Simulation summary

| Formula | Case | Method | TS C···I distance (bond cleavage) [Å] | Magnitude of the imaginary vibrational wavenumber at the saddle point, slab kept rigid [1/cm] | net atomic Bader charges summed over the adsorbate in the transition state [e] | ZPE correction to Ea,fwd [eV] |
|---|---|---|---|---|---|---|
| decomposition of surface-bound CH3CH2I to surface-bound C2H5 and I on Ru(0001) with 5.9 coadsorbed CH3 per nm² | 1.02 nm² cell | rev-vdW-DF2 | 2.91 | 88 | -0.09 | -0.10 |